{"formula": "ScNi₂₇Si₂₆", "sg": "No. 221", "xc": "r2SCAN", "calculated energy band gap [eV]": 0.0}